Computed values

4H-SiC(0001), with one H on each top Si atom, after adsorbing 1.0 HCl per nm², 0.98 nm² cell / r2SCAN+rVV10 (remark: a rebuilt layer, which a real surface needn't reach; on the hexagonally stacked one of this polytype's two terraces) / number of broken back bonds in the cell 1
rearranged form of amorphous Si3N4 with F and NH, after replacing 3.4 N per nm² by 3 F each, 1.16 nm² surface cell / r2SCAN+rVV10 (remark: a rebuilt layer, which a real surface needn't reach; one patch of a glass that a learned potential made) / number of broken back bonds in the cell 5
F-terminated MgO(111) (initial bridging fluorine coverage 13.1 nm⁻²) with 2.2 O per nm² exchanged for 2 F each, 0.92 nm² surface cell / r2SCAN+rVV10 (remark: a rebuilt layer, which a real surface needn't reach) / number of broken back bonds in the cell 5
initially bare CoSi2(111), ending in a Si-Co-Si trilayer, after adsorbing 3.6 F per nm², 1.10 nm² cell / r2SCAN+rVV10 / number of broken back bonds in the cell 0.0
initially bare wurtzite-structure ZnO(101̄0) in which each of 4.5 O per nm² has been replaced by 2 Cl, 1.34 nm² surface cell / r2SCAN+rVV10 (remark: a rebuilt layer, which a real surface needn't reach) / number of broken back bonds in the cell 1
AlN(10-10), with one NH2 on each top Al and one H on each top N, after replacing 4.3 NH2 per nm² by Cl, 0.93 nm² cell / r2SCAN+rVV10 / number of broken back bonds in the cell 0.0
a rearranged form of bare monoclinic HfO2(001), after replacing 0.9 O per nm² by 2 F each, 1.05 nm² cell / r2SCAN+rVV10 (remark: a rebuilt layer, which a real surface needn't reach) / number of broken back bonds in the cell 1
partially Cl-substituted Si(111):H (one H per top Si atom, 2.6 H nm⁻² exchanged for Cl), 1.15 nm² surface cell / r2SCAN+rVV10 / number of broken back bonds in the cell 0.0
(010) surface of α-MoO₃ with 0.8 HF per nm² adsorbed on the clean surface, 1.29 nm² surface cell / r2SCAN+rVV10 (remark: the slab may be too thin) / number of broken back bonds in the cell 0.0
initially clean NiAl(110) after adsorption of 1.1 N atoms per nm², 0.92 nm² surface cell / r2SCAN+rVV10 / number of broken back bonds in the cell 0.0
Si₀.₅Ge₀.₅(100)(2×1) with one H on each dimer atom and 1.6 HF per nm² adsorbed onto it, 1.23 nm² surface cell / r2SCAN+rVV10 (remark: a rebuilt layer, which a real surface needn't reach; one random arrangement of the alloy) / number of broken back bonds in the cell 2
hydroxylated bixbyite In₂O₃(111), with 3.4 bridging OH per nm², after replacing 3.4 OH per nm² by F, 1.78 nm² surface cell / r2SCAN+rVV10 / number of broken back bonds in the cell 0.0
initially bare Ni(100), after adsorbing 4.2 S per nm², 0.96 nm² cell / r2SCAN+rVV10 / number of broken back bonds in the cell 0.0
(111) surface of cubic bixbyite Y₂O₃, initially clean, following adsorption of 4.6 HCl nm⁻², 1.94 nm² surface cell / r2SCAN+rVV10 (remark: a rebuilt layer, which a real surface needn't reach) / number of broken back bonds in the cell 4
initially clean a-InGaZnO₄ after O → 2 F exchange at 0.9 O sites per nm², 1.16 nm² surface cell / r2SCAN+rVV10 (remark: one patch of a glass that a learned potential made) / number of broken back bonds in the cell 0.0
monolayer MoS2, after adsorbing 2.9 O per nm², 1.40 nm² cell / r2SCAN+rVV10 (remark: this coverage is unstable against its neighbours, or a lower structure was missed) / number of broken back bonds in the cell 0.0
surface formed by adsorbing HBr on bare InP(110) at an areal density of 4.1 nm⁻², 1.47 nm² surface cell / r2SCAN+rVV10 / number of broken back bonds in the cell 0.0
Cu(110) surface carrying 16.7 adsorbed chlorine atoms per nm², with no termination before adsorption, 0.72 nm² surface cell / r2SCAN+rVV10 (remark: a rebuilt layer, which a real surface needn't reach) / number of broken back bonds in the cell 34
(0001) surface of α-Al₂O₃ with 10.2 HBr per nm² adsorbed on the clean surface, 1.37 nm² surface cell / r2SCAN+rVV10 (remark: a rebuilt layer, which a real surface needn't reach) / number of broken back bonds in the cell 26
HCl-dosed hydroxylated m-ZrO₂(1̄11), 4.5 bridging OH/nm² before dosing and 1.5 HCl/nm² adsorbed, 1.33 nm² surface cell / r2SCAN+rVV10 (remark: a rebuilt layer, which a real surface needn't reach) / number of broken back bonds in the cell 4
rearranged bare β-Ga₂O₃(010) after HCl adsorption to a coverage of 7.3 nm⁻², 1.37 nm² surface cell / r2SCAN+rVV10 (remark: a rebuilt layer, which a real surface needn't reach) / number of broken back bonds in the cell 15
initially bare, fully dehydroxylated (siloxane-bridged) α-quartz SiO₂(0001) after loss of 4.9 O/nm² and uptake of 2 F per O lost, 1.44 nm² surface cell / r2SCAN+rVV10 (remark: a rebuilt layer, which a real surface needn't reach) / number of broken back bonds in the cell 14
Au(100) surface carrying 17.8 adsorbed bromine atoms per nm², with no termination before adsorption, 1.34 nm² surface cell / r2SCAN+rVV10 (remark: a rebuilt layer, which a real surface needn't reach) / number of broken back bonds in the cell 54
initially bare Ru(0001), after adsorbing 7.9 Cl per nm², 0.76 nm² cell / r2SCAN+rVV10 / number of broken back bonds in the cell 0.0
Pd(110) surface carrying 1.2 adsorbed chlorine atoms per nm², with no termination before adsorption, 0.86 nm² surface cell / r2SCAN+rVV10 (remark: its electronic state is in doubt; r2SCAN+rVV10's magnetism here may be an artefact) / number of broken back bonds in the cell 0.0
germanium (100) surface, initially bare with p(2×2) buckled dimers, with 9.4 × 10¹⁴ O atoms/cm² adsorbed, 1.28 nm² surface cell / r2SCAN+rVV10 (remark: a rebuilt layer, which a real surface needn't reach) / number of broken back bonds in the cell 13
hydroxylated rutile SnO2(110), with 4.7 terminal OH and 4.7 bridging OH per nm², after replacing 4.7 OH per nm² by Cl, 1.29 nm² cell / r2SCAN+rVV10 (remark: sensitive to the slab's thickness) / number of broken back bonds in the cell 0.0
Al(110) surface carrying 1.1 adsorbed iodine atoms per nm², with no termination before adsorption, 0.90 nm² surface cell / r2SCAN+rVV10 / number of broken back bonds in the cell 0.0
initially bare NiO(100), after replacing 2.9 O per nm² by 2 Cl each, 1.38 nm² cell / r2SCAN+rVV10 (remark: a rebuilt layer, which a real surface needn't reach) / number of broken back bonds in the cell 3
Mo(110) surface carrying 10.7 adsorbed bromine atoms per nm², with no termination before adsorption, 0.84 nm² surface cell / r2SCAN+rVV10 / number of broken back bonds in the cell 0.0
GaN(0001) with every outermost Ga singly capped (OH:H₂O = 3:1), after adsorptive uptake of 1.9 HF nm⁻², 1.05 nm² surface cell / r2SCAN+rVV10 (remark: the polar slab has an unscreened field; the starting surface has a lower form) / number of broken back bonds in the cell 0.0
initially bare Ir(111), after adsorbing 1.3 Cl per nm², 0.76 nm² cell / r2SCAN+rVV10 / number of broken back bonds in the cell 0.0